{"formula": "CaAu8In2", "sg": "C2/m", "xc": "DFT (r2SCAN)", "worst-axis ρ_0λ [×10⁻¹⁶ Ω m²]": 19.5}